Task: estimate the PBEsol result for ScIn3Si4O14 (R-3m) (remark: doubtful: the cell and its end members may not have kept one structure).
Answer: ΔH<sub>mix</sub> relative to In<sub>2</sub>Si<sub>2</sub>O<sub>7</sub> (Fd-3m) and Sc<sub>2</sub>Si<sub>2</sub>O<sub>7</sub> (Fd-3m) 8.001 meV atom⁻¹